{"compound": "amorphous oxide with a metal composition of In:Ga:Zn = 2:1:2", "system": "O atom (bonded to 2 In and 1 Zn; 2.03 Å from the defect) at interstitial H (charge -1; as a hydroxyl; nearest metals Zn at 2.4 Å, In at 2.5 Å, Zn at 2.7 Å, In at 2.9 Å and In at 3.0 Å)", "method": "DFT-r2SCAN", "remark": "not checked against measurements; a learned potential made the glass; it may ionize in a larger cell; metals trap two of the electrons, and in HSE06 such forms are almost never as stable as charge +1; without the cell's charged background, about 0.2 eV higher per unit of positive charge; with the core hole its sign may differ", "initial-state O 1s binding-energy shift (relative to its element's mean in the defect-free film) [eV]": -0.31, "initial-state O 1s binding-energy shift (relative to the same atom without the defect) [eV]": -0.02}
{"compound": "non-crystalline In-Zn oxide of metal composition In:Zn = 1:3", "system": "O atom (neighbours Zn at 1.91 Å (which has 3 O), Zn at 1.98 Å (4 O), Zn at 2.10 Å (4 O), In at 2.36 Å (5 O); 2.61 Å from the defect) at an O vacancy (charge 0; the missing O was bonded to 2 In and 2 Zn; nearest metals Zn at 1.8 Å, In at 2.2 Å, In at 2.2 Å, Zn at 2.4 Å and Zn at 3.1 Å)", "method": "DFT-r2SCAN", "remark": "not checked against measurements; a learned potential made the glass; it may ionize in a larger cell; with the core hole its sign may differ", "initial-state O 1s binding-energy shift (relative to its element's mean in the defect-free film) [eV]": 0.71, "initial-state O 1s binding-energy shift (relative to the same atom without the defect) [eV]": 0.52}
{"compound": "amorphous In-Ga oxide (In:Ga = 1:5)", "system": "O atom (of a hydroxyl; neighbours Ga at 1.93 Å (which has 4 O), Ga at 2.03 Å (5 O), In at 2.46 Å (6 O); H at 0.997 Å; 1.0 Å from the defect) at interstitial H (charge +1; as a hydroxyl; nearest metals Ga at 2.5 Å, In at 2.6 Å, Ga at 2.6 Å, Ga at 2.7 Å and In at 2.8 Å)", "method": "DFT-r2SCAN", "remark": "not checked against measurements; a learned potential made the glass; without the cell's charged background, about 0.2 eV higher per unit of positive charge; with the core hole its sign may differ", "initial-state O 1s binding-energy shift (relative to its element's mean in the defect-free film) [eV]": 1.43, "initial-state O 1s binding-energy shift (relative to the same atom without the defect) [eV]": 1.64}
{"compound": "amorphous InGaZnO₄", "system": "O atom (bonded to 1 In, 2 Ga and 1 Zn; 2.85 Å from the defect) at an O vacancy holding one H (charge -1; as H on metal; the missing O was bonded to 2 In, 1 Ga and 1 Zn; nearest metals In at 1.8 Å, Zn at 1.9 Å, Ga at 2.3 Å, In at 2.6 Å and Zn at 3.0 Å)", "method": "DFT-r2SCAN", "remark": "not checked against measurements; a learned potential made the glass; it may ionize in a larger cell; metals trap two of the electrons, and in HSE06 such forms are almost never as stable as charge +1; without the cell's charged background, about 0.2 eV higher per unit of positive charge; with the core hole its sign may differ", "initial-state O 1s binding-energy shift (relative to its element's mean in the defect-free film) [eV]": 0.05, "initial-state O 1s binding-energy shift (relative to the same atom without the defect) [eV]": 0.15}
{"compound": "non-crystalline In-Ga oxide of metal composition In:Ga = 2:1", "system": "O atom (bonded to 2 In and 2 Ga; 3.31 Å from the defect) at an O vacancy (charge 0; the missing O was bonded to 1 In and 2 Ga; nearest metals In at 1.5 Å, Ga at 1.9 Å, In at 3.2 Å, Ga at 3.2 Å and Ga at 3.4 Å)", "method": "DFT-r2SCAN", "remark": "not checked against measurements; a learned potential made the glass; includes a lasting rearrangement of the glass; with the core hole its sign may differ", "initial-state O 1s binding-energy shift (relative to its element's mean in the defect-free film) [eV]": -0.32, "initial-state O 1s binding-energy shift (relative to the same atom without the defect) [eV]": -0.20}
{"compound": "non-crystalline In-Ga oxide of metal composition In:Ga = 1:1", "system": "O atom (bonded to 3 In and 1 Ga; 2.99 Å from the defect) at interstitial H (charge +1; as a hydroxyl; nearest metals Ga at 2.5 Å, In at 2.6 Å, In at 2.9 Å, Ga at 3.1 Å and Ga at 3.2 Å)", "method": "DFT-r2SCAN", "remark": "not checked against measurements; a learned potential made the glass; without the cell's charged background, about 0.2 eV higher per unit of positive charge; with the core hole its sign may differ", "initial-state O 1s binding-energy shift (relative to its element's mean in the defect-free film) [eV]": 0.01, "initial-state O 1s binding-energy shift (relative to the same atom without the defect) [eV]": 0.10}
{"compound": "amorphous oxide with a metal composition of In:Ga:Zn = 2:1:3", "system": "O atom (bonded to 2 In and 2 Zn; 2.74 Å from the defect) at an O vacancy (charge +2; the missing O was bonded to 2 In and 2 Zn; nearest metals Zn at 2.1 Å, In at 2.3 Å, In at 2.3 Å, Zn at 2.4 Å and Zn at 3.5 Å)", "method": "DFT-r2SCAN", "remark": "not checked against measurements; a learned potential made the glass; without the cell's charged background, about 0.2 eV higher per unit of positive charge; with the core hole its sign may differ", "initial-state O 1s binding-energy shift (relative to its element's mean in the defect-free film) [eV]": -0.05, "initial-state O 1s binding-energy shift (relative to the same atom without the defect) [eV]": 0.40}
{"compound": "amorphous Ga2O3", "system": "O atom (bonded to 3 Ga; 2.94 Å from the defect) at an O vacancy holding two H (charge 0; as two H on metals; the missing O was bonded to 3 Ga; nearest metals Ga at 1.7 Å, Ga at 2.1 Å, Ga at 2.9 Å, Ga at 3.2 Å and Ga at 3.5 Å)", "method": "DFT-r2SCAN", "remark": "not checked against measurements; a learned potential made the glass; with the core hole its sign may differ", "initial-state O 1s binding-energy shift (relative to its element's mean in the defect-free film) [eV]": -0.79, "initial-state O 1s binding-energy shift (relative to the same atom without the defect) [eV]": -0.40}
{"compound": "non-crystalline Ga-Zn oxide of metal composition Ga:Zn = 1:1", "system": "O atom (neighbours Ga at 1.87 Å (which has 4 O), Ga at 1.87 Å (4 O), Zn at 2.04 Å (4 O), Zn at 2.41 Å (4 O); 3.22 Å from the defect) at an O vacancy holding one H (charge -1; as H on metal; the missing O was bonded to 1 Ga and 2 Zn; nearest metals Zn at 1.5 Å, Zn at 2.1 Å, Ga at 2.7 Å, Ga at 2.9 Å and Ga at 3.4 Å)", "method": "DFT-r2SCAN", "remark": "not checked against measurements; a learned potential made the glass; metals trap two of the electrons; without the cell's charged background, about 0.2 eV higher per unit of positive charge; with the core hole its sign may differ", "initial-state O 1s binding-energy shift (relative to its element's mean in the defect-free film) [eV]": 0.30, "initial-state O 1s binding-energy shift (relative to the same atom without the defect) [eV]": -0.58}
{"compound": "non-crystalline Ga-Zn oxide of metal composition Ga:Zn = 2:1", "system": "O atom (bonded to 2 Ga and 1 Zn; 2.94 Å from the defect) at an O vacancy (charge 0; the missing O was bonded to 2 Ga and 1 Zn; nearest metals Ga at 1.2 Å, Ga at 1.5 Å, Zn at 2.7 Å, Ga at 3.5 Å and Zn at 3.6 Å)", "method": "DFT-r2SCAN", "remark": "not checked against measurements; a learned potential made the glass; includes a lasting rearrangement of the glass; with the core hole its sign may differ", "initial-state O 1s binding-energy shift (relative to its element's mean in the defect-free film) [eV]": -0.06, "initial-state O 1s binding-energy shift (relative to the same atom without the defect) [eV]": -0.09}
{"compound": "non-crystalline Ga-Zn oxide of metal composition Ga:Zn = 1:2", "system": "O atom (bonded to 1 Ga and 2 Zn; 3.85 Å from the defect) at an O vacancy holding one H (charge -1; as H on metal; the missing O was bonded to 1 Ga and 3 Zn; nearest metals Zn at 1.8 Å, Zn at 1.9 Å, Ga at 2.3 Å, Zn at 2.4 Å and Zn at 3.3 Å)", "method": "DFT-r2SCAN", "remark": "not checked against measurements; a learned potential made the glass; metals trap two of the electrons, and in HSE06 such forms are almost never as stable as charge +1; includes a lasting rearrangement of the glass; without the cell's charged background, about 0.2 eV higher per unit of positive charge; with the core hole its sign may differ", "initial-state O 1s binding-energy shift (relative to its element's mean in the defect-free film) [eV]": -0.60, "initial-state O 1s binding-energy shift (relative to the same atom without the defect) [eV]": 0.02}
{"compound": "amorphous oxide with a metal composition of In:Ga:Zn = 5:1:6", "system": "O atom (bonded to 2 In and 2 Zn; 3.26 Å from the defect) at an O vacancy holding one H (charge -1; as H on metal; the missing O was bonded to 1 In and 2 Zn; nearest metals Zn at 1.9 Å, Zn at 2.0 Å, In at 2.4 Å, In at 2.7 Å and Zn at 2.8 Å)", "method": "DFT-r2SCAN", "remark": "not checked against measurements; a learned potential made the glass; metals trap two of the electrons, and in HSE06 such forms are almost never as stable as charge +1; without the cell's charged background, about 0.2 eV higher per unit of positive charge; with the core hole its sign may differ", "initial-state O 1s binding-energy shift (relative to its element's mean in the defect-free film) [eV]": 0.31, "initial-state O 1s binding-energy shift (relative to the same atom without the defect) [eV]": -0.02}
{"compound": "non-crystalline In-Zn oxide of metal composition In:Zn = 5:1", "system": "O atom (bonded to 1 In and 3 Zn; 3.04 Å from the defect) at an O vacancy (charge +2; the missing O was bonded to 2 In and 1 Zn; nearest metals Zn at 2.3 Å, In at 2.5 Å, In at 2.9 Å, Zn at 3.2 Å and In at 3.2 Å)", "method": "DFT-r2SCAN", "remark": "not checked against measurements; a learned potential made the glass; without the cell's charged background, about 0.2 eV higher per unit of positive charge; with the core hole its sign may differ", "initial-state O 1s binding-energy shift (relative to its element's mean in the defect-free film) [eV]": 0.57, "initial-state O 1s binding-energy shift (relative to the same atom without the defect) [eV]": 0.30}
{"compound": "amorphous oxide with a metal composition of In:Ga:Zn = 1:4:1", "system": "O atom (bonded to 1 In and 2 Ga; 3.54 Å from the defect) at interstitial H (charge -1; as H on metal; nearest metals Ga at 1.6 Å, Ga at 2.1 Å, In at 3.1 Å, Ga at 3.3 Å and Ga at 3.4 Å)", "method": "DFT-r2SCAN", "remark": "not checked against measurements; a learned potential made the glass; usually not the lowest form at this charge; includes a lasting rearrangement of the glass; without the cell's charged background, about 0.2 eV higher per unit of positive charge; with the core hole its sign may differ", "initial-state O 1s binding-energy shift (relative to its element's mean in the defect-free film) [eV]": 0.06, "initial-state O 1s binding-energy shift (relative to the same atom without the defect) [eV]": -0.06}
{"compound": "non-crystalline In-Zn oxide of metal composition In:Zn = 2:1", "system": "O atom (bonded to 4 In; 3.95 Å from the defect) at interstitial H (charge +1; as a hydroxyl; nearest metals Zn at 2.4 Å, In at 2.8 Å, In at 2.8 Å, In at 2.9 Å and In at 3.2 Å)", "method": "DFT-r2SCAN", "remark": "not checked against measurements; a learned potential made the glass; without the cell's charged background, about 0.2 eV higher per unit of positive charge; with the core hole its sign may differ", "initial-state O 1s binding-energy shift (relative to its element's mean in the defect-free film) [eV]": -0.12, "initial-state O 1s binding-energy shift (relative to the same atom without the defect) [eV]": 0.07}
{"compound": "non-crystalline In-Zn oxide of metal composition In:Zn = 1:2", "system": "O atom (bonded to 2 In and 2 Zn; 3.58 Å from the defect) at an O vacancy holding one H (charge +1; as H on metal; the missing O was bonded to 1 In and 3 Zn; nearest metals Zn at 1.9 Å, Zn at 2.0 Å, In at 2.3 Å, Zn at 2.6 Å and Zn at 3.4 Å)", "method": "DFT-r2SCAN", "remark": "not checked against measurements; a learned potential made the glass; without the cell's charged background, about 0.2 eV higher per unit of positive charge; with the core hole its sign may differ", "initial-state O 1s binding-energy shift (relative to its element's mean in the defect-free film) [eV]": 0.62, "initial-state O 1s binding-energy shift (relative to the same atom without the defect) [eV]": 0.00}